DFT results

monoclinic Ag3SbTe4 (space group C2/m), substitutional polonium impurity at the tellurium site (next to 4 Ag and 2 Sb), 1/12 substitution
functional: SCAN+rVV10
remark: doubtful: it includes the strain energy of another functional's geometry
substitutional energy: 0.17 eV

Sr2TiCrO6 (space group Fm-3m)
functional: PBEsol+DMFT
largest paramagnetic-state d-shell local moment at long times: 1.888 Bohr magnetons
largest instantaneous d-shell magnetic moment: 2.297 Bohr magnetons

rhombohedral Pt9Mg2Ca (space group R-3m), neutral magnesium vacancy, 36-atom simulation cell, with respect to the elemental phases
functional: DFT-PBEsol
remark: doubtful: it relaxed to a cell whose proportions differ from the given one's by over 8%
ΔEf: 2.71 eV

tetragonal AlAuTa (001) surface (space group P4/nmm), d_slab = 8.7 Å
functional: DFT-HSE06
remark: doubtful
workfunction: 4.44 eV

Rb2MgZn2Se4 (space group C2/m), (010) surface, 8.0 Å film
functional: DFT-PBEsol
surface energy: 0.48 J m⁻²

tetragonal Ni2CoTi (space group P4/mmm), substitutional aluminum impurity at the cobalt site, 1/8 substitution
functional: DFT-PBEsol
substitutional energy: -0.75 eV

tetragonal LaCa4Se5 (space group I4/mmm), neutral selenium vacancy (next to 2 Ca and 4 La), 30-atom supercell
functional: vdW-DF3-opt2
DOS near EF (about ±0.4 eV): 0.269 states/eV per atom

Zr2CoGa (space group P21/m), Nb substituting for Zr (16-fold site), 1 in 16
functional: DFT-PBEsol
substitutional energy: 0.63 eV

trigonal Sn7Ge7Si2 (space group P3m1), substitutional gallium impurity at the germanium site (site 3 of 7), 1/21 substitution
functional: r2SCAN+rVV10
substitutional energy: 0.08 eV

cubic ThCs2I6 (111) surface (space group Fm-3m), d_slab = 13.7 Å
functional: MVS
conduction band minimum below the vacuum level: 2.59 eV

orthorhombic CaNaClBr2 (space group Cmcm)
functional: DFT-r2SCAN
average volume per atom: 27.8 Å³/atom

rhombohedral In5N4P (11-20) surface (space group R3m), d_slab = 5.4 Å
functional: DFT-PBEsol
conduction band minimum below the vacuum level: 4.60 eV

tetragonal AlCo4Ti3 (space group P4/mmm)
functional: r2SCAN+rVV10
DOS near EF (about ±0.4 eV): 0.400 states/eV per atom
spin polarisation in the vicinity of the Fermi level: 81.87 %
highest spin magnetic moment among all atomic sites: 1.182 Bohr magnetons

rhombohedral PbBaF6 (space group R-3)
functional: DFT-r2SCAN
a: 7.426 angstrom
c-axis lattice parameter: 7.514 angstrom
mass density: 6.364 g cm⁻³
mean nearest-neighbour distance: 2.174 angstrom
shortest interatomic contact: 2.086 angstrom

PdNi4Cu4 (space group I4/mmm)
functional: DFT-PBEsol
DOS near EF (about ±0.2 eV): 1.194 states/eV per atom
spin polarisation in the vicinity of the Fermi level: -48.49 %
GH: 73.50 GPa
Young's modulus (Voigt–Reuss–Hill average): 196.0 GPa
c11: 317.0 GPa
c12: 102.1 GPa

monoclinic NbBiO4 (space group C2/c)
functional: DFT-r2SCAN
a: 7.165 angstrom
unit cell dimension b: 11.26 angstrom
c-axis lattice parameter: 5.101 angstrom

trigonal Sn3Ge11Si2 (space group P3m1), neutral tin vacancy (site 2 of 3), 48-atom supercell
functional: DFT-r2SCAN
average outward movement of the atoms coordinating the defect site: -0.438 angstrom
largest displacement of a host atom: 0.529 angstrom

rhombohedral AlGa4AsSb4 (space group R3m), substitutional cadmium impurity at the aluminum site, 1/4 substitution
functional: DFT (LDA)
remark: doubtful: it includes the strain energy of another functional's geometry
substitutional energy: 0.87 eV

monoclinic Al2In2P3As (space group Cm), neutral aluminum vacancy (next to 1 As and 3 P), 32-atom supercell
functional: DFT-r2SCAN
calculated largest Eg near the Fermi energy: 0.957 eV
calculated HOMO-LUMO gap: 0.000 eV

tetragonal CrWB2 (110) surface (space group I4_1md), d_slab = 5.3 Å
functional: DFT-HSE06
DOS near EF (about ±0.4 eV): 0.356 states/eV per atom

rhombohedral NiBiF6 (space group R-3), substitutional manganese impurity at the nickel site, 1/4 substitution
functional: r2SCAN+rVV10
remark: doubtful
total spin moment ms of the cell: 8.325 Bohr magnetons

trigonal FeZr6As2 (space group P31m)
functional: DFT-PBEsol
DOS near EF (about ±0.4 eV): 0.890 states/eV per atom

monoclinic CuYSrS3 (010) surface (space group P2_1/m), d_slab = 5.8 Å
functional: DFT-PBEsol
surface energy: 0.98 J m⁻²

rhombohedral Al2VB2O7 (space group R32), substitutional hafnium impurity at the vanadium site, 1/4 substitution
functional: DFT-PBEsol
total spin moment ms of the cell: 10.93 Bohr magnetons
highest spin magnetic moment among all atomic sites: 2.391 Bohr magnetons